CrMnB8 [C2/m], +1.2% uniaxial strain along [100] / PBE / electronic DOS in a window of about ±0.2 eV centered on the Fermi energy 0.164 states/eV per atom / spin polarisation of the electronic states near the Fermi level 26.82 % / maximum local spin moment 0.619 Bohr magnetons / E_strain 1.693 meV atom⁻¹ / σ (uniaxial, tension positive) 6.194 GPa
YRe2SiC [Cmcm], +1.5% shear strain between [001] and [010] / PBEsol / electronic DOS in a window of about ±0.2 eV centered on the Fermi energy 0.425 states/eV per atom / E_strain 0.774 meV atom⁻¹ / shearing stress 1.142 GPa
AgGaSSe [P3m1], with the lattice vectors of InGaSSe / RPBE / electronic DOS in a window of about ±0.2 eV centered on the Fermi energy 0.401 states/eV per atom
CuIn [P4/mmm] / PBEsol / electronic DOS in a window of about ±0.2 eV centered on the Fermi energy 0.370 states/eV per atom
CdSe [Fm3̄m] / PBEsol (remark: doubtful) / electronic DOS in a window of about ±0.2 eV centered on the Fermi energy 0.199 states/eV per atom
Pt₂SiSn [Pmn2₁], ε_biax = -1% in the (001) plane / PBE / electronic DOS in a window of about ±0.2 eV centered on the Fermi energy 0.275 states/eV per atom
HfSeTe [P6̄m2] / rev-vdW-DF2 / electronic DOS in a window of about ±0.2 eV centered on the Fermi energy 0.347 states/eV per atom
AsInNSc [P3m1], with the lattice vectors of InGaNAs / WC / electronic DOS in a window of about ±0.2 eV centered on the Fermi energy 0.375 states/eV per atom
N₂WZr [R3̄m], with the lattice vectors of ZrTiN₂ / SCAN / electronic DOS in a window of about ±0.2 eV centered on the Fermi energy 0.423 states/eV per atom / average Fermi velocity 6.629 10⁵ m/s
Ga3PSb2 [P3m1], +1% uniaxial strain along [11-20] / PBEsol / electronic DOS in a window of about ±0.2 eV centered on the Fermi energy 0.048 states/eV per atom / E_strain 0.596 meV atom⁻¹ / σ (uniaxial, tension positive) 0.829 GPa
Hg2O [Pn-3m], at 1 GPa / LDA (remark: doubtful) / electronic DOS in a window of about ±0.2 eV centered on the Fermi energy 0.233 states/eV per atom
Hf₂S₅SeTa [Cm], ε_biax = +1.5% in the (001) plane / PBE+D3(BJ) / electronic DOS in a window of about ±0.2 eV centered on the Fermi energy 0.305 states/eV per atom / E_strain 2.860 meV atom⁻¹ / direction-averaged in-plane stress σip (positive for tension) 1.477 GPa
B2 AlIr [Pm3̄m], under 1.5 GPa pressure / revTPSS (remark: doubtful) / electronic DOS in a window of about ±0.2 eV centered on the Fermi energy 0.245 states/eV per atom
Co₃Cr₃Ir₂ [P6̄m2], ε_biax = +0.8% in the (0001) plane / PBE / electronic DOS in a window of about ±0.2 eV centered on the Fermi energy 1.045 states/eV per atom
AlMo₂N₅Si₂ [R3m] / PBEsol / electronic DOS in a window of about ±0.2 eV centered on the Fermi energy 0.208 states/eV per atom
CMoV [P3m1], ε_biax = +0.5% in the (112̄0) plane / r2SCAN / electronic DOS in a window of about ±0.2 eV centered on the Fermi energy 0.480 states/eV per atom / average Fermi velocity 4.789 10⁵ m/s / E_strain 0.976 meV atom⁻¹ / direction-averaged in-plane stress σip (positive for tension) 2.844 GPa
GePd₂ [P6₃/mmc] / revPBE / electronic DOS in a window of about ±0.2 eV centered on the Fermi energy 0.570 states/eV per atom
GeInS₄Sb [I4̄m2] / PBE (remark: doubtful) / electronic DOS in a window of about ±0.2 eV centered on the Fermi energy 0.091 states/eV per atom
Li2PdIn [F-43m] / PBEsol / electronic DOS in a window of about ±0.2 eV centered on the Fermi energy 0.370 states/eV per atom / average Fermi velocity 8.846 10⁵ m/s / ħω_p (directional average) 7.228 eV / ⟨ρλ⟩ (orientational average) 8.896 10⁻¹⁶ Ω m²
C₂Ge₂Si₃Sn [Pm] / LDA (remark: doubtful: the k-mesh, or the interpolation on it, may be too coarse) / electronic DOS in a window of about ±0.2 eV centered on the Fermi energy 0.229 states/eV per atom
In₂O₂Te [I4/mmm], with the lattice vectors of Bi₂O₂Te / PBE / electronic DOS in a window of about ±0.2 eV centered on the Fermi energy 0.395 states/eV per atom
Al₂AuLiPd₄ [R3̄m] / PBE / electronic DOS in a window of about ±0.2 eV centered on the Fermi energy 0.375 states/eV per atom
SrFe2ZrO6 [P4/mmm], at 16 GPa / PBEsol / electronic DOS in a window of about ±0.2 eV centered on the Fermi energy 0.532 states/eV per atom / spin polarisation of the electronic states near the Fermi level -57.60 % / maximum local spin moment 1.404 Bohr magnetons
NbSi₂Ti [Immm], (001) plane strained biaxially by +1%, remaining dimensions unchanged / PBEsol / electronic DOS in a window of about ±0.2 eV centered on the Fermi energy 0.484 states/eV per atom / average Fermi velocity 5.402 10⁵ m/s / E_strain 2.864 meV atom⁻¹ / direction-averaged in-plane stress σip (positive for tension) 3.110 GPa